Q: What does r2SCAN meta-GGA give for Ca$_{2}$RuN$_{2}$ (I4/mmm)?
A: The resistivity times mean free path, ρλ (along c) is 22.93 10⁻¹⁶ Ω m².

Q: What does r2SCAN meta-GGA give for Y$_{3}$CuZn$_{2}$ (P4/mmm)?
A: The resistivity times mean free path, ρλ (along c) is 16.64 10⁻¹⁶ Ω m².

Q: What does r2SCAN meta-GGA give for RuCu$_{4}$ (I4/mmm)?
A: The resistivity times mean free path, ρλ (along c) is 12.52 10⁻¹⁶ Ω m².

Q: What does r2SCAN meta-GGA give for Ti2PtN (R-3m) (on the lattice of Ti2RhN)?
A: The resistivity times mean free path, ρλ (along c) is 48.98 10⁻¹⁶ Ω m².

Task: estimate the r2SCAN meta-GGA result for AgIrCu (P4/nmm).
Answer: resistivity times mean free path, ρλ (along c) 23.86 10⁻¹⁶ Ω m²

Q: What does r2SCAN meta-GGA give for Hf2ZnGa (P4/mmm) (remark: doubtful: two programs disagree under PBEsol)?
A: The resistivity times mean free path, ρλ (along c) is 24.54 10⁻¹⁶ Ω m².

Task: estimate the GGA-PBEsol result for Ti$_{4}$WRu (P4/mmm).
Answer: resistivity times mean free path, ρλ (along c) 13.01 10⁻¹⁶ Ω m²

Task: estimate the r2SCAN meta-GGA result for Mo$_{4}$Cu (I4/m).
Answer: resistivity times mean free path, ρλ (along c) 7.430 10⁻¹⁶ Ω m²

Q: What does r2SCAN meta-GGA give for BaPtSi3 (I4mm)?
A: The resistivity times mean free path, ρλ (along c) is 22.88 10⁻¹⁶ Ω m².

Q: What does GGA-PBEsol give for MgCd$_{5}$ (P$\bar{6}$2m)?
A: The resistivity times mean free path, ρλ (along c) is 10.32 10⁻¹⁶ Ω m².

Q: What does r2SCAN meta-GGA give for CdLa$_{2}$N$_{2}$ (I4/mmm)?
A: The resistivity times mean free path, ρλ (along c) is 16.22 10⁻¹⁶ Ω m².

Task: estimate the r2SCAN meta-GGA result for Zr2PdSb3 (P-4m2).
Answer: resistivity times mean free path, ρλ (along c) 77.13 10⁻¹⁶ Ω m²

Q: What does r2SCAN meta-GGA give for CaLa$_{2}$Cu (P4/mmm)?
A: The resistivity times mean free path, ρλ (along c) is 26.93 10⁻¹⁶ Ω m².

Q: What does GGA-PBEsol give for W$_{3}$N$_{2}$ (R$\bar{3}$m)?
A: The resistivity times mean free path, ρλ (along c) is 35.28 10⁻¹⁶ Ω m².

Q: What does r2SCAN meta-GGA give for BaCd2AgSi (I4mm)?
A: The resistivity times mean free path, ρλ (along c) is 16.40 10⁻¹⁶ Ω m².

Task: estimate the r2SCAN meta-GGA result for Ca2Rh3Zn (R-3m).
Answer: resistivity times mean free path, ρλ (along c) 39.91 10⁻¹⁶ Ω m²

Task: estimate the r2SCAN meta-GGA result for Ta$_{2}$WMo$_{2}$ (I4mm).
Answer: resistivity times mean free path, ρλ (along c) 10.62 10⁻¹⁶ Ω m²

Q: What does GGA-PBEsol give for Lu$_{2}$AuO$_{2}$ (I4/mmm) (remark: doubtful: two programs disagree under PBEsol)?
A: The resistivity times mean free path, ρλ (along c) is 663.6 10⁻¹⁶ Ω m².

Q: What does r2SCAN meta-GGA give for SrPdCu$_{2}$ (R$\bar{3}$m) (on the lattice of SrAgCu2)?
A: The resistivity times mean free path, ρλ (along c) is 27.90 10⁻¹⁶ Ω m².

Task: estimate the r2SCAN meta-GGA result for ZnTi$_{2}$Mo (P4/mmm).
Answer: resistivity times mean free path, ρλ (along c) 12.34 10⁻¹⁶ Ω m²

Task: estimate the r2SCAN meta-GGA result for CaGe2Zn2 (I4/mmm).
Answer: resistivity times mean free path, ρλ (along c) 27.52 10⁻¹⁶ Ω m²

Task: estimate the r2SCAN meta-GGA result for TiNiP (P6$_{3}$/mmc).
Answer: resistivity times mean free path, ρλ (along c) 9.722 10⁻¹⁶ Ω m²

Q: What does r2SCAN meta-GGA give for Au4Si (I-42m)?
A: The resistivity times mean free path, ρλ (along c) is 34.86 10⁻¹⁶ Ω m².

Q: What does r2SCAN meta-GGA give for Ti3WPt2 (P4/mmm)?
A: The resistivity times mean free path, ρλ (along c) is 14.87 10⁻¹⁶ Ω m².